First-principles data

When AgIn3P2Se2 [P-4m2, #115] is calculated with r²SCAN+rVV10 and r²SCAN, the largest shear thickness coupling k2 is 1.3 %, the largest clamped film e31f is 0.21 C/m² and the largest harvesting figure is 0.4 GPa.
When alpha-cadmium diphosphide is calculated with DFT-r2SCAN, the largest shear thickness coupling k2 is 0.1 %, the largest clamped film e31f is 0.09 C/m² and the largest harvesting figure is 0.1 GPa.
We ran DFT-r2SCAN on Ba2Lu2O5 [Ima2, #46] and found that its largest shear thickness coupling k2 is 2.5 %, its largest clamped film e31f is 0.89 C/m² and its largest harvesting figure is 4.4 GPa.
When Ba2Ga2O7Si [P21, #4] is calculated with DFT-r2SCAN, the largest shear thickness coupling k2 is 0.6 %, the largest clamped film e31f is 0.18 C/m² and the largest harvesting figure is 0.41 GPa.
We ran r²SCAN+rVV10 and r²SCAN on ZnInAlTeSe3 [P1] and found that its largest shear thickness coupling k2 is 1.0 %, its largest clamped film e31f is 0.16 C/m² and its largest harvesting figure is 0.28 GPa.
When AgAuO4Y2 [P-6m2, #187] is calculated with DFT-r2SCAN, the largest shear thickness coupling k2 is 0.1 %, the largest clamped film e31f is 0.09 C/m² and the largest harvesting figure is 0.09 GPa.
We ran r²SCAN+U and PBEsol+U on Co2F6Mg [R3, #146] and found that its largest shear thickness coupling k2 is 0.5 %, its largest clamped film e31f is 0.16 C/m² and its largest harvesting figure is 0.56 GPa.
We ran r²SCAN+rVV10 and r²SCAN on Cd2Sn2SbP3 [C2] and found that its largest shear thickness coupling k2 is 0.1 %, its largest clamped film e31f is 0.10 C/m² and its largest harvesting figure is 0.1 GPa.
We ran r²SCAN+U and HSE06 on As2FeO8Y [I-4m2, #119] and found that its largest shear thickness coupling k2 is 5.9 %, its largest clamped film e31f is 1.11 C/m² and its largest harvesting figure is 5.3 GPa.
We ran r²SCAN+rVV10 and HSE06 on GdGeKS4 [P21, #4] and found that its largest shear thickness coupling k2 is 1.2 %, its largest clamped film e31f is 0.18 C/m² and its largest harvesting figure is 0.43 GPa.
When GeIrV [F-43m, #216] is calculated with DFT-r2SCAN, the largest shear thickness coupling k2 is 2.1 %, the largest clamped film e31f is 0.91 C/m² and the largest harvesting figure is 2.4 GPa.
When AlGaSeTe3Zn [P1, #1] is calculated with r²SCAN+rVV10 and r²SCAN, the largest shear thickness coupling k2 is 0.2 %, the largest clamped film e31f is 0.07 C/m² and the largest harvesting figure is 0.06 GPa.
When GaInS3SeZn [P1, #1] is calculated with DFT-r2SCAN, the largest shear thickness coupling k2 is 1.9 %, the largest clamped film e31f is 0.25 C/m² and the largest harvesting figure is 0.74 GPa.
We ran r²SCAN and HSE06 on Bi5Gd3O12 [I-43m, #217] and found that its largest shear thickness coupling k2 is 0.7 %, its largest clamped film e31f is 0.24 C/m² and its largest harvesting figure is 0.36 GPa.
We ran DFT-r2SCAN on LaMg2N4Nb [Pmn21, #31] and found that its largest shear thickness coupling k2 is 10.1 %, its largest clamped film e31f is 1.29 C/m² and its largest harvesting figure is 11.5 GPa.
When AsIn3Se2Te [Cm, #8] is calculated with r²SCAN+rVV10 and r²SCAN, the largest shear thickness coupling k2 is 1.7 %, the largest clamped film e31f is 0.18 C/m² and the largest harvesting figure is 0.32 GPa.